Calculated properties

Q: What does HSE give for Al₄Pt₂Ru in No. 166 (+1% uniaxial strain along [0001])?
A: The volume per atom is 15.1 Å³ per atom.

Q: What does GGA-PBEsol give for Cd₃ZnHg₂Se₆ in No. 1?
A: The G_VRH is 16.36 GPa, the VRH Young's modulus is 44.53 GPa, the highest phonon frequency at q = 0 for the cell used in the calculation is 202.1 cm⁻¹, the formation energy referenced to the Cc phases of HgZn₂Se₃ and HgCd₂Se₃ is 3.620 meV atom⁻¹, the Poisson's ratio ν_H in the Hill approximation is 0.361 and the longitudinal acoustic velocity (polycrystalline average) is 3.407 km/s.

Q: What does r2SCAN+rVV10+SOC give for CaPdZn6 in P4/mmm?
A: The theoretical band gap is 0.00 eV.

Task: estimate the r2SCAN+SOC result for GaCuMg in No. 189.
Answer: DOS within ~0.2 eV of E_F 0.300 states/eV per atom

Task: estimate the r²SCAN result for KInMoWO8 in P3m1.
Answer: effective mass of electrons 2.67 mₑ

Task: estimate the r²SCAN result for Sr2Pd3In in R-3m (on the lattice of Ca2Pd3In).
Answer: DOS within ~0.2 eV of E_F 0.391 states/eV per atom

Q: What does GFN1-xTB (tight binding) give for AlGa₃As₃Sb in No. 160 (+3.6% shear strain between [0001] and [1-100]) (remark: without LO-TO splitting)?
A: The highest-frequency Γ mode without LO–TO splitting is 327 cm⁻¹.

Task: estimate the DFT-LDA result for In₄AsP₃ in No. 221.
Answer: incompressibility 85 GPa

Task: estimate the vdW-DF2 result for AcMgGeBr in No. 166 (remark: without LO-TO splitting).
Answer: highest-frequency Γ mode without LO–TO splitting 251 cm⁻¹

Task: estimate the vdW-DF3-opt2 result for BiYCd₂O₆ in No. 146.
Answer: theoretical min. direct gap 1.082 eV

Q: What does evGW0@r2SCAN give for CaLiAs in No. 129?
A: The theoretical band gap is 2.09 eV.

Task: estimate the MACE-MPA-0 (machine-learned potential) result for Ag₈AuCu₃ in No. 12.
Answer: volume per atom 16.6 Å³ per atom